InGaZnO4 quenched into the amorphous state at 3 K ps⁻¹, Zn atom (bonded to 5 O; to 4 O without the defect; 2.53 Å from the defect) at interstitial H (charge +1; as a hydroxyl; nearest metals Zn at 2.4 Å, Zn at 2.5 Å, In at 2.6 Å, In at 2.8 Å and Ga at 3.3 Å); r²SCAN (remark: not checked against measurements; a learned potential made the glass; without the cell's charged background, about 0.2 eV higher per unit of positive charge; with the core hole its sign may differ); initial-state Zn 1s binding-energy shift (relative to its element's mean in the defect-free film): 0.28 eV; initial-state Zn 1s binding-energy shift (relative to the same atom without the defect): -0.02 eV
amorphous In-Ga-Zn oxide (In:Ga:Zn = 1:1:2), Zn atom (bonded to 4 O; 2.77 Å from the defect) at interstitial H (charge +1; as a hydroxyl; nearest metals Ga at 2.4 Å, Zn at 2.5 Å, Zn at 2.6 Å, Zn at 2.8 Å and Ga at 2.9 Å); r²SCAN (remark: not checked against measurements; a learned potential made the glass; without the cell's charged background, about 0.2 eV higher per unit of positive charge; with the core hole its sign may differ); initial-state Zn 1s binding-energy shift (relative to its element's mean in the defect-free film): 0.00 eV; initial-state Zn 1s binding-energy shift (relative to the same atom without the defect): 0.03 eV